DFT results

According to r²SCAN, a Cd dopant on an Al site in cubic ordered Ga0.75Al0.25P (space group P-43m, no. 215) (atomically ordered alloy) has a distance from the Cd atom to its nearest neighbour, P (charge 0) of 2.49 Å, a displacement of the Cd atom from the lattice site (charge 0) of 0.04 Å, a distance from the Cd atom to its nearest neighbour, P (charge -1) of 2.50 Å and a displacement of the Cd atom from the lattice site (charge -1) of 0.01 Å.